compound & case & theory & remark & distance from W to P (the 4 nearest P) [Å] & stretching force constant between W and P (the 4 nearest P) [eV/Å²] \\
\hline
cubic boron monophosphide & W incorporated on the B sublattice (WB), charge state +1, 2 unpaired electrons & PBEsol & from a small supercell, whose images affect the defect strongly & 2.26 & 18.9 \\